Crystal & Symmetry & Case & Method & Near-Fermi-level density of states (DOS, window half-width ≈ 0.2 eV) [states/eV per atom] & Fermi-surface average of v$_{F}$ [10⁵ m/s] & Spin polarization near the Fermi level [%] & Largest local spin magnetic moment μ$_{spin}$ [μB] & Magnetocrystalline anisotropy per atom (positive favours an easy axis over an easy plane) [meV/atom] & MCA energy density (+ easy axis, − easy plane) [MJ/m³] \\
\hline
CoAg & R-3m & +0.8% biaxial strain in the (0001) plane & DFT (PBEsol) & 1.163 & 3.148 & -74.91 & 1.762 & -0.091 & -1.057 \\